rev-vdW-DF2 gives Ir_5 supported on CH3-passivated Si(111), every top-layer Si atom capped by a single CH3 (most stable structure located, not reacted with the substrate) (remark: the same calculation in r2SCAN+rVV10 missed its lab check; may include a change of the surface itself; an atom lies within the surface; a much lower form counts as reacted only by a slightly stretched bond; includes the cost of raising sunken adatoms to the surface; rests on an intact structure that is metastable against reacting with the surface) a binding energy per atom against isolated adatoms (positive if bound) of -1.55 eV and an energy to detach one atom as an isolated adatom of -0.81 eV.
PBEsol predicts that a 6-atom Zn cluster on hydroxylated α-Al2O3(0001), with 15.3 bridging OH per nm² (lowest form found, unreacted with the surface) (remark: the same calculation in r2SCAN+rVV10 missed its lab check) has a binding energy per atom against isolated adatoms (positive if bound) of 0.41 eV, an energy to detach one atom as an isolated adatom of 0.50 eV, an energy per atom relative to the bulk metal of 1.04 eV, a binding energy per atom against free atoms (positive if bound) of 0.55 eV, an energy to split into adsorbed clusters of 4 and 2 atoms of 0.79 eV and an energy to split into adsorbed clusters of 3 and 3 atoms of 1.24 eV.
r²SCAN+rVV10 predicts that a cluster of 2 Fe atoms on a 4H-SiC(0001) surface whose top-layer Si atoms are each terminated by a single H (minimum-energy geometry found, adsorbate–surface reaction allowed) (remark: this method missed its lab check; it reacts with the surface, and a lower structure may well be missing) has a binding energy per atom against isolated adatoms (positive if bound) of 0.50 eV, an energy per atom relative to the bulk metal of 2.55 eV and a binding energy per atom against free atoms (positive if bound) of 2.33 eV.
HSE06+D3(BJ)//r²SCAN+rVV10 predicts that the clean GaAs(110) surface with an adsorbed In_4 cluster (most stable structure located, not reacted with the substrate) (remark: the same calculation in r2SCAN+rVV10 missed its lab check; the flat form isn't level) has a binding energy per atom against isolated adatoms (positive if bound) of 0.27 eV, a binding energy per atom against free atoms (positive if bound) of 2.40 eV and an energy to split into adsorbed clusters of 2 and 2 atoms of 0.63 eV.
PBEsol predicts that a 6-atom Ni cluster on bare RuO2(110) (lowest form found, unreacted with the surface) (remark: the same calculation in r2SCAN+rVV10 missed its lab check; includes a change of the slab's own moment; rests on an intact structure that is metastable against reacting with the surface; the slab's magnetism may be an artefact) has a binding energy per atom against isolated adatoms (positive if bound) of 0.71 eV and an energy to detach one atom as an isolated adatom of 0.37 eV.
RPBE predicts that Pd3/Ti(0001) (most stable structure located, not reacted with the substrate) (remark: the same calculation in r2SCAN+rVV10 missed its lab check; the slab's magnetism may be an artefact) has a binding energy per atom against isolated adatoms (positive if bound) of 0.06 eV, an energy to detach one atom as an isolated adatom of 0.11 eV and a binding energy per atom against free atoms (positive if bound) of 4.29 eV.
r²SCAN+rVV10 predicts that Re2/Al(111) (most stable structure located, not reacted with the substrate) (remark: this method missed its lab check; rests on an intact structure that is metastable against reacting with the surface) has a binding energy per atom against isolated adatoms (positive if bound) of 0.94 eV, an energy to detach one atom as an isolated adatom of 1.88 eV, an energy per atom relative to the bulk metal of 2.90 eV and a binding energy per atom against free atoms (positive if bound) of 5.06 eV.
r²SCAN+rVV10 gives the clean ZrN(100) surface with an adsorbed Mg_6 cluster (most stable structure located, not reacted with the substrate) (remark: this method missed its lab check; a larger cell may hold a lower, longer shape) a binding energy per atom against isolated adatoms (positive if bound) of 0.55 eV, an energy per atom relative to the bulk metal of -0.02 eV, a binding energy per atom against free atoms (positive if bound) of 1.83 eV, an energy to split into adsorbed clusters of 4 and 2 atoms of 1.06 eV and an energy to split into adsorbed clusters of 3 and 3 atoms of 1.46 eV.
RPBE predicts that a 2-atom Ru cluster on θ-TaN(0001) with a full layer of NH in the sites of the next N (most stable structure located, not reacted with the substrate) (remark: the same calculation in r2SCAN+rVV10 missed its lab check; the intact adatom is only metastable; rests on an intact structure that is metastable against reacting with the surface; an idealized termination) has a binding energy per atom against isolated adatoms (positive if bound) of 0.58 eV and an energy to detach one atom as an isolated adatom of 1.16 eV.
PBEsol predicts that Fe2 on S-deficient monolayer MoS2 (freestanding, one S vacancy per 16 top S sites) (most stable structure located, not reacted with the substrate) (remark: the same calculation in r2SCAN+rVV10 missed its lab check; each separated part has a vacancy of its own; a cluster changed between flat and heaped in this method; its magnetic state differs between methods) has a binding energy per atom against isolated adatoms (positive if bound) of -0.18 eV and an energy to detach one atom as an isolated adatom of -0.37 eV.
r²SCAN+rVV10 predicts that a 2-atom Rh nanocluster on the Ge(100)-(2×1) surface whose dimer atoms are each terminated by one H (minimum-energy geometry found, adsorbate–surface reaction allowed) (remark: this method missed its lab check; an atom lies within the surface; the lowest form lies wholly beneath the top layer; it reacts with the surface, and a lower structure may well be missing) has a binding energy per atom against isolated adatoms (positive if bound) of 0.96 eV and an energy per atom relative to the bulk metal of 0.84 eV.
rev-vdW-DF2 gives the Ag_5 cluster on α-cristobalite SiO2(101) (2.4 OSiMe3/nm², 2.4 OH/nm²) (most stable structure located, not reacted with the substrate) (remark: the same calculation in r2SCAN+rVV10 missed its lab check; an atom lies within the surface; may include a change of the surface itself; the program warned about an electronic state; a cluster changed between flat and heaped in this method; the flat form isn't level) a binding energy per atom against isolated adatoms (positive if bound) of 1.14 eV and an energy to detach one atom as an isolated adatom of 1.26 eV.
PBEsol gives Re2/Mo(110) (most stable structure located, not reacted with the substrate) (remark: the same calculation in r2SCAN+rVV10 missed its lab check) a binding energy per atom against isolated adatoms (positive if bound) of 0.08 eV, an energy to detach one atom as an isolated adatom of 0.17 eV, an energy per atom relative to the bulk metal of 1.41 eV and a binding energy per atom against free atoms (positive if bound) of 7.38 eV.
rev-vdW-DF2 gives molybdenum cluster (n = 3) on a bare monoclinic-phase WO3(001) substrate (most stable structure located, not reacted with the substrate) (remark: the same calculation in r2SCAN+rVV10 missed its lab check; an atom lies within the surface; may include a change of the surface itself; rests on an intact structure that is metastable against reacting with the surface; a cluster reacted with the surface in this method) a binding energy per atom against isolated adatoms (positive if bound) of -0.19 eV.
PBEsol predicts that an adsorbed Ni3 cluster on otherwise adsorbate-free wurtzite ZnO(10-10) (most stable structure located, not reacted with the substrate) (remark: the same calculation in r2SCAN+rVV10 missed its lab check; the intact adatom is only metastable; rests on an intact structure that is metastable against reacting with the surface; a cluster changed between flat and heaped in this method; the heaped form may be barely stable, or a saddle) has a binding energy per atom against isolated adatoms (positive if bound) of 0.82 eV and an energy to detach one atom as an isolated adatom of 1.47 eV.
RPBE predicts that a supported Re_6 cluster on bare WC(0001), W-terminated (most stable structure located, not reacted with the substrate) (remark: the same calculation in r2SCAN+rVV10 missed its lab check) has a binding energy per atom against isolated adatoms (positive if bound) of 0.47 eV, an energy to detach one atom as an isolated adatom of 1.15 eV, an energy per atom relative to the bulk metal of 0.96 eV, a binding energy per atom against free atoms (positive if bound) of 6.08 eV, an energy to split into adsorbed clusters of 4 and 2 atoms of 1.83 eV and an energy to split into adsorbed clusters of 3 and 3 atoms of 2.26 eV.
rev-vdW-DF2 gives Ag_6 cluster on β-Si3N4(10-10) with 4.5 NH2 and 4.5 NH groups per nm² (most stable structure located, not reacted with the substrate) (remark: the same calculation in r2SCAN+rVV10 missed its lab check; may include a change of the surface itself) a binding energy per atom against isolated adatoms (positive if bound) of 1.23 eV, an energy to detach one atom as an isolated adatom of 1.56 eV, an energy per atom relative to the bulk metal of 1.00 eV, a binding energy per atom against free atoms (positive if bound) of 1.77 eV, an energy to split into adsorbed clusters of 4 and 2 atoms of 0.20 eV and an energy to split into adsorbed clusters of 3 and 3 atoms of 1.05 eV.
PBEsol gives a 3-atom Sb cluster on hydroxylated monoclinic HfO2(-111), with 2.3 terminal OH and 2.3 bridging OH per nm² (most stable structure located, not reacted with the substrate) (remark: the same calculation in r2SCAN+rVV10 missed its lab check) a binding energy per atom against isolated adatoms (positive if bound) of 1.48 eV, an energy to detach one atom as an isolated adatom of 1.93 eV and a binding energy per atom against free atoms (positive if bound) of 2.38 eV.
RPBE predicts that a 4-atom Al cluster on bare CoSi2(111), ending in a Si-Co-Si trilayer (lowest form found, unreacted with the surface) (remark: the same calculation in r2SCAN+rVV10 missed its lab check; the flat form isn't level) has a binding energy per atom against isolated adatoms (positive if bound) of -0.29 eV, an energy to detach one atom as an isolated adatom of 0.09 eV, an energy per atom relative to the bulk metal of -0.36 eV, a binding energy per atom against free atoms (positive if bound) of 3.52 eV and an energy to split into adsorbed clusters of 2 and 2 atoms of 1.15 eV.
r²SCAN+rVV10 gives an adsorbed tin cluster of 3 atoms on single-layer MoTe2 (most stable structure located, not reacted with the substrate) (remark: this method missed its lab check) a binding energy per atom against isolated adatoms (positive if bound) of 1.15 eV, an energy to detach one atom as an isolated adatom of 1.89 eV and a binding energy per atom against free atoms (positive if bound) of 2.35 eV.
rev-vdW-DF2 predicts that a cluster of 2 Pd atoms on the clean rutile TiO2(110) surface (most stable structure located, not reacted with the substrate) (remark: the same calculation in r2SCAN+rVV10 missed its lab check; depends on the slab's thickness) has a binding energy per atom against isolated adatoms (positive if bound) of 0.35 eV, an energy to detach one atom as an isolated adatom of 0.70 eV, an energy per atom relative to the bulk metal of 2.00 eV and a binding energy per atom against free atoms (positive if bound) of 2.02 eV.
RPBE predicts that the clean TaC(100) surface with an adsorbed Mn_3 cluster (most stable structure located, not reacted with the substrate) (remark: the same calculation in r2SCAN+rVV10 missed its lab check; its magnetic state differs between methods) has a binding energy per atom against isolated adatoms (positive if bound) of 0.57 eV, an energy to detach one atom as an isolated adatom of 0.78 eV and a binding energy per atom against free atoms (positive if bound) of 2.26 eV.
PBEsol predicts that Al_2 cluster on bare TiSi2(001) with the C54 (Strukturbericht) structure (most stable structure located, not reacted with the substrate) (remark: the same calculation in r2SCAN+rVV10 missed its lab check; rests on an intact structure that is metastable against reacting with the surface; the thin slab distorts; the surface is metastable, as it has a lower form) has a binding energy per atom against isolated adatoms (positive if bound) of 0.34 eV and an energy to detach one atom as an isolated adatom of 0.68 eV.
r²SCAN+rVV10 predicts that the clean GaN(10-10) surface with an adsorbed Re_4 cluster (most stable structure located, not reacted with the substrate) (remark: this method missed its lab check; rests on an intact structure that is metastable against reacting with the surface) has a binding energy per atom against isolated adatoms (positive if bound) of 1.80 eV, an energy to detach one atom as an isolated adatom of 2.73 eV and an energy to split into adsorbed clusters of 2 and 2 atoms of 2.29 eV.